First-principles data

Formula & Space group & Functional & Remark & Calculated bandgap [eV] \\
\hline
orthorhombic In5GaP3Sb3 & Pmm2 & r2SCAN meta-GGA & doubtful: the gap is so narrow that the bands may be crossed or inverted & 0.05 \\
Pb4GeS4Se & R3m & HSE06 hybrid DFT & - & 0.84 \\